Computed values

| compound | space group | method | remark | computed bandgap [eV] |
|---|---|---|---|---|
| TmAgTe₂ | P3̄m1 | HSE | 4f levels left out | 1.18 |
| RbMgZnBr5 | C2/c | HSE | - | 4.73 |
| MgHPO₃·6H₂O | R3 | r2SCAN+rVV10 | - | 6.27 |
| Ti₃IBr₇ | P1 | HSE | - | 1.48 |